DFT results

Calculations on the orthorhombic Nb5Ta(110) surface (Cmmm) (terminated by half a plane of Nb, with Nb, Nb and Ta beneath) with r2SCAN meta-GGA yield a surface energy γ of 2.53 J/m^2.